Computed values

Formula; Symmetry; Functional; Remark; Largest atomic moment [μB]; Magnetisation [T]; Size of the spin polarisation at Fermi level [%]; Lead of parallel spins over the best other order [meV per magnetic atom]
ZrB; Cmcm; DFT (r2SCAN); the magnetic order is undecided; 0.09; 0.10; 33; 3